Simulation summary

crystal  space group  system  functional  remark  result  experimental value
TiNiGe  Pnma, no. 62  -  HSE06 + spin-orbit coupling  -  intrinsic carrier concentration ni at T = 300 K 1.3e+20 per cm³; intrinsic carrier concentration ni at T = 600 K 2.1e+20 per cm³; intrinsic carrier concentration ni at T = 900 K 3.7e+20 per cm³  -
strontium metaniobate  Pbam, no. 55  -  r2SCAN  -  static dielectric constant 49.3  SrNb2O6 (P21/c): static permittivity = 20.1 (ceramic, microwave frequency)
ordered Mg0.5Zn0.5F2  Pnc2, no. 30  at a temperature of 600 K  r2SCAN  -  median phonon mean free path for heat conduction 9.3 nm; thermal-conductivity-weighted median phonon group velocity 3.0 km s⁻¹; median τ of heat-carrying phonons 2.7 ps  -
ordered AgGa0.5Al0.5Se2  I-4, no. 82  -  r2SCAN and r2SCAN+rVV10  -  static dielectric constant 9.3  -
VAs2O7  P21, no. 4  -  r2SCAN+U  -  net spin moment 0.00 μ_B/atom  -
ZnRuTaO6  P42nm, no. 102  -  r2SCAN and HSE06  -  static dielectric constant 34.3  -
matlockite-type BaClF  P4/nmm  at 600 K  r2SCAN  -  cubic force at classical thermal amplitudes (% of harmonic) 29; percentage of the inverse lifetime of heat-carrying phonons due to four-phonon collisions 15; wave-like tunneling share of κL in percent 11  -
Ca2InAlO5  Cmc21, no. 36  -  r2SCAN  signs depend on the cell's orientation  piezoelectric matrix element d15 (strain-charge form) 4.1 pC/N; piezoelectric matrix element d24 (strain-charge form) 4.8 pC/N; piezoelectric matrix element d31 (strain-charge form) 1.4 pC/N; piezoelectric matrix element d32 (strain-charge form) -5.9 pC/N; piezoelectric matrix element d33 (strain-charge form) 15.2 pC/N  -
BaZn2Al2  I4/mmm, no. 139  -  r2SCAN  without LO-TO splitting  highest-frequency Γ mode without LO–TO splitting 223 cm-1  -
ordered BeTe0.5S0.5  I-42d, no. 122  -  r2SCAN  -  computed minimum direct band gap with spin-orbit coupling 2.50 eV  -
AgSiBO4  I-4, no. 82  at a temperature of 600 K  r2SCAN  -  intragranular κ_lat along the a axis (grain size 100 nm) 3.7 W m⁻¹ K⁻¹; intragrain lattice thermal conductivity along b for a grain size of 100 nm 3.7 W m⁻¹ K⁻¹; grain-interior phonon thermal conductivity parallel to c at 100 nm grain size 3.1 W m⁻¹ K⁻¹  -
Tb2PtAl6Si4  R-3m, no. 166  -  r2SCAN  -  ρa(300 K) 12 μΩ-cm; c-axis resistivity at 300 K 57 μΩ-cm  -
SrMnSbF  P4/nmm, no. 129  at a temperature of 300 K  r2SCAN  -  lattice thermal conductivity κL in the a direction 4.4 W m⁻¹ K⁻¹; lattice thermal conductivity along [010] 4.4 W m⁻¹ K⁻¹; κL along c 3.0 W m⁻¹ K⁻¹  -
Gd3Y13O24  C2  -  r2SCAN and HSE06  signs depend on the cell's orientation  piezoelectric coefficient e14 0.00 C/m2; piezoelectric coefficient e16 -0.01 C/m2; piezoelectric coefficient e21 -0.02 C/m2; piezoelectric coefficient e22 -0.02 C/m2; piezoelectric coefficient e23 -0.01 C/m2; piezoelectric coefficient e25 0.00 C/m2  -
YSn2  Cmcm, no. 63  -  PBEsol + spin-orbit coupling  -  superconducting pairing gap 0.043 meV; λL 48 nm; coherence length in the superconducting state 2500 nm; Sommerfeld constant γ including the electron-phonon factor (1 + λ) 4.5 mJ/(K² mol of formula units); N(EF) for both spins 0.45 per eV per atom; intraband plasma frequency Ωp 4.9 eV  -
AgHgPS4  Pc, no. 7  -  r2SCAN  -  electronic dielectric constant 6.60; phonon contribution to the static permittivity 6.58; index of refraction (n) 2.57; birefringence 0.083; below-bandgap Fresnel reflectance 0.193; electronic polarizability αe 24.3 Å³ per formula unit  -